Simulation summary

[B2GP-PLYP-D3(BJ)//ωB97X-D3(BJ)] gas-phase ion-pair formation e⁻ + InMe3(py) → InMe2(py)⁺ + CH3⁻ + e⁻, py: pyridine (remark: not checked against measurements): thermochemical threshold energy at 0 K = 7.48 eV
[B2GP-PLYP-D3(BJ)//ωB97X-D3(BJ)] gas-phase dissociative ionization e⁻ + Co(MeCp)(CO) → Co(CO) + MeCp⁺ + 2 e⁻ (remark: not checked against measurements; spin-contaminated; a ground state's spin is unsure): thermochemical threshold energy at 0 K = 11.87 eV